Mn$_{23}$C$_{6}$ [Fm-3m], $\mathrm{Cu_{Mn}}$ defect (12-fold site), 1 in every 23 substituted | PBEsol+DMFT | largest lasting moment of a d shell in the paramagnet: 1.154 μB | largest instantaneous moment of a d shell: 2.446 μB
SrMg$_{6}$La$_{5}$ [Immm] | PBEsol | formation energy: -0.07 eV per atom
BaSc$_{2}$ZrO$_{6}$ [Pmn2$_{1}$], $\mathrm{La_{Ba}}$ defect, 1 in every 4 substituted | SCAN+rVV10 | net spin moment of the cell: 1 μB | largest spin moment on one atom: 0.149 μB
CdHg2ZnS4 [I-42m], Cu substituting for Zn, 1 in 4 | HSE06 | calculated widest gap near the Fermi level: 1.110 eV | calculated gap between filled and empty levels: 0.000 eV
Li$_{2}$In$_{4}$Bi$_{2}$Se$_{3}$S [C2] | LDA (remark: doubtful: it includes the strain energy of another functional's geometry) | energy of mixing from LiIn2BiSe2 and LiIn2BiS2 in the I-4m2 structure: 0.065 meV/atom
Cd$_{3}$HgS$_{2}$Te$_{2}$ [P3m1], (11-20) face, film 10.9 angstroms in thickness | HSE06 | calculated smallest direct gap: 1.739 eV
La$_{5}$P$_{4}$S [I4/mmm] | r2SCAN+SOC (remark: doubtful: it includes the strain energy of another functional's geometry) | formation energy: -1.99 eV per atom
In$_{3}$P$_{2}$Sb [Cmc2$_{1}$], (1 1 0) face, film 8.4 angstroms in thickness | HSE06 | electron affinity: 3.63 eV
SrZn$_{2}$ [P6$_{3}$/mmc], (11-20) face, film 8.7 angstroms in thickness | HSEsol (remark: doubtful: it includes the strain energy of another functional's geometry) | surface energy: 0.75 J/m²
Mg$_{3}$Au$_{12}$In [P4/mmm], $\mathrm{Ga_{Au}}$ defect (site 4 of 5), 1 in every 24 substituted | r2SCAN+D3(BJ)-ATM | density of states within about 0.4 eV of the Fermi level: 0.312 states/eV per atom
In2Ga2PAs3 [Pm], Sb substituting for P, 1 in 4 | r2SCAN+D3(BJ)-ATM | calculated widest gap near the Fermi level: 0.550 eV | calculated gap between filled and empty levels: 0.550 eV
YCo2P2 [P4/nmm], (100) surface, 3.9 Å film | PBEsol+SOC (remark: doubtful) | net magnetic moment: 0.15 μB per atom
NbRu$_{3}$Co$_{2}$Al$_{4}$ [P4mm], (1 1 0) face, film 8.5 angstroms in thickness | HSE06 | calculated band gap: 0.00 eV
Ca5Pb3 [P63/mcm], Ga substituting for Pb, 1 in 12 | r2SCAN+SOC | density of states within about 0.4 eV of the Fermi level: 0.537 states/eV per atom
HfTiN$_{2}$ [Pmmn], (0 1 0) face, film 8.7 angstroms in thickness | r2SCAN | work function: 2.21 eV
Mg$_{4}$NbRh$_{5}$ [P4/mmm], (1 1 0) face, film 8.8 angstroms in thickness | HSE12 | density of states within about 0.2 eV of the Fermi level: 0.315 states/eV per atom
Nb$_{4}$AlC$_{2}$P [P-6m2], neutral $\mathrm{C_{P}}$ defect, 32-atom cell, chemical potentials of the pure elements | r2SCAN | formation energy: 1.98 eV
CuHgO$_{2}$ [C2/m], (0 1 0) face, film 4.5 angstroms in thickness | r2SCAN | calculated band gap: 0.28 eV
GaBNP [C2/m], 2D form, 3-layer slab | HSE06+D3 | cleavage energy: 0.35 J/m²
Ga$_{4}$NPAs$_{2}$ [I-42m], (1 0 0) face, film 5.3 angstroms in thickness | AM05 | electron affinity: 4.36 eV
Ru$_{9}$Zn$_{7}$Sb$_{8}$ [Fm-3m], $\mathrm{In_{Zn}}$ defect (8-fold site), 1 in every 7 substituted | r2SCAN | substitution energy: 0.93 eV
Zn3SSeTe [Imm2], P incorporated on the Se sublattice (P_{Se}), 1 out of 5 | r2SCAN+D4 | calculated widest gap near the Fermi level: 1.590 eV | calculated gap between filled and empty levels: 0.000 eV
CaZn [R-3m], (11-20) face, film 8.7 angstroms in thickness | HSE06 | work function: 3.20 eV
TiTa [P4/mmm], neutral $\mathrm{v_{Ta}}$ defect (14-fold site), 32-atom host supercell, Ti-rich regime | PBEsol | formation energy: 2.22 eV
Zn$_{6}$S$_{3}$SeTe$_{2}$ [P1], $\mathrm{Cl_{S}}$ defect (site 1 of 3), 1 in every 6 substituted | PBEsol | calculated widest gap near the Fermi level: 0.731 eV | calculated gap between filled and empty levels: 0.000 eV
Hf$_{2}$PdCu$_{2}$ [P4/mbm], $\mathrm{Ni_{Pd}}$ defect, 1 in every 6 substituted | HSE06 | substitution energy: 1.33 eV
YZrGe [I4/mmm] | HSE06 | calculated band gap: 0.00 eV
Zr$_{3}$Pd$_{4}$P$_{4}$ [Immm] | r2SCAN | density of states within about 0.4 eV of the Fermi level: 0.362 states/eV per atom
In$_{5}$Al$_{2}$N$_{3}$As$_{4}$ [R3m] | PBEsol | density of states within about 0.4 eV of the Fermi level: 0.089 states/eV per atom
BaSrTlInI$_{6}$ [R3] | r2SCAN | formation energy: -1.58 eV per atom
Zr2MoFe3 [R-3m] | PBEsol (remark: doubtful: it relaxed to a cell whose proportions differ from the given one's by over 8%) | density of states within about 0.4 eV of the Fermi level: 1.009 states/eV per atom | largest spin moment on one atom: 1.133 μB
CoPt$_{2}$Cu [P4/mmm], (1 1 0) face, film 7.6 angstroms in thickness | PBEsol+DMFT | largest lasting moment of a d shell in the paramagnet: 1.865 μB | largest instantaneous moment of a d shell: 2.005 μB